FeSi-type RuSi by PBEsol, with the gap widened to HSE06's → high-frequency dielectric constant with the band gap corrected to the HSE06 value 30.5, static dielectric constant with the band gap corrected to the HSE06 value 46.3
rutile GeO2 [P42/mnm] by a calculation of effective masses (r²SCAN on HSE06's structure, without spin-orbit coupling) → average effective mass of holes 1.39 m₀, minimum eigenvalue of the hole effective-mass tensor 1.22 m₀, highest hole effective mass in any crystal direction 1.90 m₀, hole density-of-states effective mass 1.37 m₀, energy separation between the highest and second-highest valence bands at the VBM k-point 0.82 eV, smallest separation ΔE$_{min}$ to the next band for near-edge hole states 0.72 eV